PBEsol run on Na3CrO4 (sodium chromium oxide) [I-42m, No. 121] finished: enthalpy of formation = -1.84 eV/atom
LDA run on Ti3ZnN (titanium zinc nitride) [P6_3/mmc, No. 194] (remark: doubtful: it includes the strain energy of another functional's geometry) finished: enthalpy of formation = -1.04 eV/atom
HSE06 run on ScInAl intermetallic [P-6m2, No. 187] (remark: doubtful: it includes the strain energy of another functional's geometry) finished: enthalpy of formation = -0.40 eV/atom
HSE06 run on Sc4Au3Ge (scandium gold germanide) [R-3m, No. 166] (remark: doubtful: it includes the strain energy of another functional's geometry) finished: enthalpy of formation = -0.83 eV/atom